Computed values

At the r2SCAN meta-GGA level, an O atom (bonded to 1 In and 2 Zn; 3.22 Å from the defect) at an O vacancy holding one H (charge +1; as H on metal; the missing O was bonded to 1 In, 2 Ga and 1 Zn; nearest metals Ga at 1.7 Å, In at 2.5 Å, Ga at 2.6 Å, Zn at 2.7 Å and Ga at 3.4 Å) in low-density non-crystalline InGaZnO4 (mass density 5.53 g/cm³) (remark: not checked against measurements; a learned potential made the glass; without the cell's charged background, about 0.2 eV higher per unit of positive charge; with the core hole its sign may differ) shows an initial-state chemical shift of the O 1s binding energy from its mean in the defect-free film of -0.29 eV and an initial-state contribution to the O 1s binding energy shift, referenced to the same atom with no defect present of 0.11 eV.